Computed values

Crystal	System	Functional	Shortest tantalum-iridium distance [Å]	q_Bader(Ta solute) [e]	GB expansion along the plane normal, referenced to the clean GB [Å]
Ta-doped Σ5 (210)[001] symmetric tilt grain boundary in fcc Ir	substituted for Ir, areal solute concentration 6.05 atoms/nm²	DFT-r2SCAN	2.61	1.75	0.08